Simulation summary

Compound & Symmetry & Functional & Density of states N(E) averaged over approximately E$_F$ ± 0.4 eV [states/eV per atom] \\
\hline
TaPtGe & P2$_1$/m & r2SCAN+SOC & 0.353 \\